Calculated properties

Au(110)/TiCoSb(110) contact
functional: r2SCAN+rVV10 with HSE06 band edges
remark: this method failed a lab check: a barrier's change between two metals on one substrate
barrier height ΦBn: 0.747 eV
barrier height ΦBp: 0.653 eV

P213 PdGa(110) on F-43m GaP(110)
functional: r2SCAN+rVV10 with HSE06 band edges
remark: this method failed a lab check: a barrier's change between two metals on one substrate
barrier height ΦBn: 1.63 eV
barrier height ΦBp: 0.587 eV